DFT results

We ran G0W0 from r2SCAN (with r2SCAN's spin-orbit coupling added) on ordered Sb₂Te₀.₅Se₂.₅ (Cm, no. 8) and found that its calculated least direct gap by G0W0 with spin-orbit coupling is 0.89 eV and its calculated excess of the least direct gap over the band gap by G0W0 with spin-orbit coupling is 0.14 eV.

We ran G0W0 from r2SCAN (with r2SCAN's spin-orbit coupling added) on PbSnO3 (R-3) and found that its calculated least direct gap by G0W0 with spin-orbit coupling is 4.90 eV and its calculated excess of the least direct gap over the band gap by G0W0 with spin-orbit coupling is 0.09 eV.

We ran G0W0 from r2SCAN (with r2SCAN's spin-orbit coupling added) on tetragonal perovskite strontium hafnate and found that its calculated least direct gap by G0W0 with spin-orbit coupling is 6.33 eV and its calculated excess of the least direct gap over the band gap by G0W0 with spin-orbit coupling is 0.03 eV.

We ran G0W0 from r2SCAN (with r2SCAN's spin-orbit coupling added) on Sr₈K₂Te₉ (P2/m, no. 10) and found that its calculated least direct gap by G0W0 with spin-orbit coupling is 2.40 eV and its calculated excess of the least direct gap over the band gap by G0W0 with spin-orbit coupling is 0.00 eV.

When CdRbSF (P6₃mc, no. 186) is calculated with G0W0 from r2SCAN (with r2SCAN's spin-orbit coupling added), the calculated least direct gap by G0W0 with spin-orbit coupling is 3.70 eV and the calculated excess of the least direct gap over the band gap by G0W0 with spin-orbit coupling is 0.00 eV.

When SnYO₂F (P4/nmm, no. 129) is calculated with G0W0 from r2SCAN (with r2SCAN's spin-orbit coupling added), the calculated least direct gap by G0W0 with spin-orbit coupling is 3.98 eV and the calculated excess of the least direct gap over the band gap by G0W0 with spin-orbit coupling is 0.45 eV.

When SnGa₂CdN₄ (I-4, no. 82) is calculated with G0W0 from r2SCAN (with r2SCAN's spin-orbit coupling added), the calculated least direct gap by G0W0 with spin-orbit coupling is 1.41 eV and the calculated excess of the least direct gap over the band gap by G0W0 with spin-orbit coupling is 0.00 eV.

We ran G0W0 from r2SCAN (with r2SCAN's spin-orbit coupling added) on Ca6Bi2S9 (P-31m) and found that its calculated least direct gap by G0W0 with spin-orbit coupling is 2.65 eV and its calculated excess of the least direct gap over the band gap by G0W0 with spin-orbit coupling is 0.00 eV.

We ran G0W0 from r2SCAN (with r2SCAN's spin-orbit coupling added) on Cd₄Ca₇Sb₄Te₅ (P-3m1, no. 164) and found that its calculated least direct gap by G0W0 with spin-orbit coupling is 1.18 eV.

We ran G0W0 from r2SCAN (with r2SCAN's spin-orbit coupling added) on Al₇As₃S₆ (F222, no. 22) and found that its calculated least direct gap by G0W0 with spin-orbit coupling is 3.20 eV and its calculated excess of the least direct gap over the band gap by G0W0 with spin-orbit coupling is 0.02 eV.

When Al₃Be₂Mg₂Li₃S₁₀ (P2₁, no. 4) is calculated with G0W0 from r2SCAN, the calculated least direct gap by G0W0 with spin-orbit coupling is 6.08 eV and the calculated excess of the least direct gap over the band gap by G0W0 with spin-orbit coupling is 0.00 eV.

We ran G0W0 from r2SCAN (with r2SCAN's spin-orbit coupling added) on Hg₃Na₁₆Te₈ (R-3m, no. 166) and found that its calculated least direct gap by G0W0 with spin-orbit coupling is 2.20 eV and its calculated excess of the least direct gap over the band gap by G0W0 with spin-orbit coupling is 0.00 eV.